Simulation summary

PBEsol run on BeZnSeTe in P3m1 finished: hole conductivity effective mass (directional harmonic mean) = 0.322 m_e, Hill shear modulus = 33.82 GPa, modulus of elasticity (Hill average) = 85.97 GPa, stiffness matrix element C11 = 109.8 GPa, stiffness matrix element C12 = 41.70 GPa
mBJ run on ZnSe (zinc selenide), at 1 GPa finished: hole conductivity effective mass (directional harmonic mean) = 0.396 m_e; vs experiment: ZnSe (F-43m) at ambient pressure: hole mass = 0.6 m_e (density-of-states)
r2SCAN run on Al2PAs in P3m1, -1.2% biaxial strain in the (11-20) plane finished: hole conductivity effective mass (directional harmonic mean) = 0.370 m_e, E(ε) − E(0) = 3.365 meV/atom, avg. in-plane stress (+ = tension) = -2.066 GPa
r2SCAN run on vacancy-ordered double perovskite Rb2SnCl6 in Fm-3m (remark: doubtful) finished: hole conductivity effective mass (directional harmonic mean) = 1.562 m_e